First-principles data

r²SCAN gives GdUO$_4$ (space group I4$_1$/amd, #141) a net magnetic moment of 1.00 μB per atom.

r²SCAN gives the (001) surface of ScZrP2 (space group I41/amd) a surface energy of 0.83 J/m².

HSE gives Zn$_4$Ge$_5$P$_6$Te (space group F$\bar{4}$3m, #216) a calculated least direct gap of 0.57 eV.

r²SCAN predicts that CaHfN$_2$ (space group P6$_3$/mmc, #194) has a density of 7.88 g/cm³ and a cohesive energy of 6.29 eV/atom.

r²SCAN gives CaAu (space group Cmcm, #63) a volume of 25.2 Å³ per atom.

r²SCAN+D4 predicts that Sb$_2$TeSe$_2$ (space group P$\bar{3}$c1, #165) has a formation energy of -0.18 eV per atom.

r²SCAN predicts that Fe$_2$Co$_2$NiAl$_5$ (space group P4/mmm, #123) has a density of 5.90 g/cm³, an energy above competing phases of 31 meV/atom, a cohesive energy of 4.56 eV/atom and a states at Fermi level of 0.28 per eV per atom.

r²SCAN predicts that Li$_2$Pd$_2$Be (space group R$\bar{3}$m, #166) has a volume of 12.3 Å³ per atom.

DD-r²SCANH with spin-orbit coupling gives HgCdS2 (space group I-42d) a calculated band gap of 1.40 eV.

r²SCAN predicts that SrZr$_2$CN$_2$ (space group P$\bar{3}$m1, #164) has a volume of 14.1 Å³ per atom.

r²SCAN predicts that the (112) surface of Sr5Ge3 (space group I4/mcm) has an adsorption energy of whole CH4 in r2SCAN of -0.15 eV.

r²SCAN+U gives La$_8$Ni$_3$CoO$_{16}$ (space group C2/m, #12) a formation energy of -3.04 eV per atom.

r²SCAN gives MnNi2CdSb2 (space group I-42d) a shear modulus of 43 GPa and a Young's modulus of 112 GPa.

HSE predicts that SrSi3O7 (space group P21) has a calculated least direct gap of 6.74 eV, a calculated band gap with spin-orbit coupling of 6.65 eV, a density of 2.89 g/cm³ and an energy above competing phases of 44 meV/atom.

r²SCAN+rVV10 predicts that PtP4F12 (space group I-43m) has a formation energy of -2.50 eV per atom.

r²SCAN+rVV10 predicts that HfSb$_2$ (space group P4/nmm, #129) has a density of 9.77 g/cm³, an energy above competing phases of 68 meV/atom, a cohesive energy of 4.52 eV/atom and a states at Fermi level of 0.37 per eV per atom.